DFT results

With r²SCAN, we obtain for trigonal CdSb2O6 (P-31m) a magnetization M of 0.00 Bohr magnetons per atom.
Calculations on perovskite TcCaO3 with r²SCAN yield a magnetization M of 0.00 Bohr magnetons per atom.
Calculations on hexagonal AlHf4C3 (P63/mmc) with r²SCAN yield a magnetization M of 0.00 Bohr magnetons per atom.
With r²SCAN, we obtain for tetragonal Sn2MgBaO6 (P4/mmm) a magnetization M of 0.00 Bohr magnetons per atom.
With r²SCAN, we obtain for monoclinic WSrN3 (P21/c) a magnetization M of 0.00 Bohr magnetons per atom.
With r²SCAN, we obtain for cubic Ni6La12Te (Im-3) (remark: the magnetic order is undecided) a magnetization M of 0.00 Bohr magnetons per atom.
Calculations on orthorhombic ZnSrGe2 (Cmcm) with r²SCAN yield a magnetization M of 0.00 Bohr magnetons per atom.
With r²SCAN, we obtain for monoclinic AlCdCuTe3 (Cm) a magnetization M of 0.00 Bohr magnetons per atom.
With r2SCAN+rVV10, we obtain for orthorhombic LaO3 (Cmcm) a magnetization M of 0.00 Bohr magnetons per atom.
With r²SCAN, we obtain for monoclinic Mg2Ge2As3P (C2) a magnetization M of 0.00 Bohr magnetons per atom.
With r2SCAN+rVV10, we obtain for cubic KSnCl3 (potassium tin trichloride) (Pm-3m) a magnetization M of 0.00 Bohr magnetons per atom.
Calculations on TlCu3S2 (C2/m) with r²SCAN yield a magnetization M of 0.00 Bohr magnetons per atom.
Calculations on orthorhombic Pr3Ge2Si2 (Immm) with r²SCAN (remark: 4f moments left out) yield a magnetization M of 0.00 Bohr magnetons per atom.
Calculations on Zr5Al3N (P63/mcm) with r²SCAN yield a magnetization M of 0.00 Bohr magnetons per atom.
Calculations on CsVN2 (Fd-3m) with r²SCAN yield a magnetization M of 0.00 Bohr magnetons per atom.
With r2SCAN+rVV10, we obtain for rhombohedral NaKCl2 (R-3m) a magnetization M of 0.00 Bohr magnetons per atom.
With HSE06, we obtain for orthorhombic CdAsP (Pna21) a magnetization M of 0.00 Bohr magnetons per atom.
With r2SCAN+rVV10, we obtain for tetragonal Cd5TeS4 (I-4) a magnetization M of 0.00 Bohr magnetons per atom.
With r2SCAN+U, we obtain for Cs4Ni3F10 (Cmce) a magnetization M of 0.00 Bohr magnetons per atom.
Calculations on monoclinic P2Se3 (diphosphorus triselenide) (C2/m) with r2SCAN+rVV10 yield a magnetization M of 0.00 Bohr magnetons per atom.
Calculations on Si2TeS (P21/m) with r2SCAN+rVV10 yield a magnetization M of 0.00 Bohr magnetons per atom.
Calculations on chalcopyrite SnMgP2 with r2SCAN+rVV10 yield a magnetization M of 0.00 Bohr magnetons per atom.
With HSE06, we obtain for cubic IrPS (P213) a magnetization M of 0.00 Bohr magnetons per atom.
Calculations on trigonal Ti2MnS6 (P-3m1) with r²SCAN (remark: the magnetic order is undecided) yield a magnetization M of 0.33 Bohr magnetons per atom.